Calculated properties

Within TASK, interstitial H near the interface of Al2O3 on In-terminated InP(001) (1.7 Å into the InP from interface 2, the lower cation-terminated (001) face of InP against Al2O3, bonded to 1 P at charge +1, bonded to 1 P at charge -1) (remark: one site in one model; shallow levels aren't counted; its depth differs with its charge) is found to have a stable charge state q at E_F = E_V (InP) of 1 e and a q(E_F = E_CBM), InP of -1 e.